Simulation summary

monoclinic P21/c HfO$_2$ with 6.25% cation-site Nd doping and 1.56% of O sites vacant for charge compensation, clamped to the polar phase's (111) plane at +2% biaxial strain, in its own lowest orientation, one quasi-random Hf30Nd2O63 cell by DFT-LDA (remark: not checked against measurements) => direction-averaged clamped-strain static permittivity 18.8, static ε$_{zz}$ at fixed strain, z along the film normal, the long axis at about 55° and the twofold axis at about 55° to z, and z within the obtuse angle 19.2, mean optical dielectric constant 5.11, ε$_{min}$^S (static, smallest principal value) 16.1, intermediate principal component of the static permittivity tensor (clamped) 19.5, ε$_{max}$^S (static, largest principal value) 20.8
polar o-ZrO$_2$ with 6.25% of the cations replaced by Y and 1.56% of the O sites left vacant as compensation, (001) film at -1% biaxial strain, one quasi-random Zr30Y2O63 cell by r2SCAN meta-GGA (remark: not checked against measurements) => direction-averaged clamped-strain static permittivity 25.1, out-of-plane static dielectric constant at fixed strain 28.5, mean optical dielectric constant 4.95, static relative permittivity ε$_r$ along the long axis a at constant strain 21.0, ε$_{22}$(0), electronic plus ionic, at fixed strain 25.8, static dielectric constant along the polar c axis at fixed strain 28.5